Zr3NbS8 (R-3m) / v2-sregTM / density of states within about 0.4 eV of the Fermi level: 0.344 states/eV per atom
Mn₂Pd₉Zr (P4/mmm, No. 123), Zn on the Pd site (site 4 of 4), 1/18 substitution / BEEF-vdW / density of states within about 0.4 eV of the Fermi level: 0.535 states/eV per atom / spin polarisation near the Fermi level: 13.76 % / net spin moment of the cell: 16.89 μB / largest spin moment on one atom: 3.908 μB
Zr2Ti3C5 (Immm) / HSE03 / density of states within about 0.4 eV of the Fermi level: 0.117 states/eV per atom
BaAgAlGe2 (I-4m2), neutral Al-on-Ag antisite, 25-atom cell / PBEsol / density of states within about 0.4 eV of the Fermi level: 0.389 states/eV per atom